DFT-r2SCAN run on Y3Sn7 (Cmmm, #65) finished: Fermi-level density of states g(EF) in the presence of SOC = 0.33 per eV per atom
r²SCAN+rVV10 run on Ba4GaBi8 (Pmm2, #25) finished: Fermi-level density of states g(EF) in the presence of SOC = 0.40 per eV per atom